DFT results

According to r2SCAN, MgNaAs (space group P4/nmm, no. 129) has a magnetic moment of 0.00 μ_B/atom.
At the optB86b-vdW level, IrMg2Si (space group R3m, no. 160) shows a magnetic moment of 0.00 μ_B/atom.
According to r2SCAN, Mn6Ni5CuAl4 (space group R3m) has a magnetic moment of 0.70 μ_B/atom.
According to r2SCAN, YAsS (space group Pnma, no. 62) has a magnetic moment of 0.00 μ_B/atom.
At the r2SCAN level, Al3In2La3O12 (space group Ia-3d, no. 230) shows a magnetic moment of 0.00 μ_B/atom.
According to r2SCAN, Hf2Pb3O10 (space group Pca21, no. 29) has a magnetic moment of 0.00 μ_B/atom.
At the PBEsol level, TlPdO2 (space group Imma) shows a magnetic moment of 0.00 μ_B/atom.
According to r2SCAN, PbSi2O5 (space group Pnma) has a magnetic moment of 0.00 μ_B/atom.